First-principles data

Calculations on the reaction O-H* + O-Si(SiCl3)Cl2* → (O)2Si(SiCl3)Cl* + HCl (later ligand exchange; following O-H* + Si2Cl6 → O-Si(SiCl3)Cl2* + HCl; the grafted Si is bonded to one O of the surface; SiCl3 = trichlorosilyl) on Si(100)-(2×1) with one OH and one H per dimer, all OH on the same side of the dimer row (1.18 nm² surface cell) with ωB97M-V//r2SCAN+rVV10 with a CCSD(T) cluster correction (remark: r2SCAN+rVV10 missed its lab check on barriers; may be largely strain) yield an energy barrier of 1.12 eV and a reverse barrier from the adsorbed products of 0.48 eV.
With rev-vdW-DF2//r2SCAN+rVV10, we obtain for the etch step (*O)GeF3 + HCl(g) → *OH + GeClF3(g) (HCl breaking the last Ge-O back bond; once the site has reacted with 2 HF; Ge in place of the reacting Si atom; the site also has a dative bond to *OH) on low-cristobalite SiO₂(101) carrying 4.9 single silanol (≡Si–OH) sites per nm² (1.63 nm² surface cell) (remark: r2SCAN+rVV10 missed its lab check on barriers) an Ea (from the adsorbed state) of 0.92 eV, an ETS (relative to separated reactants) of 0.56 eV and a reverse barrier from the adsorbed products of 1.15 eV.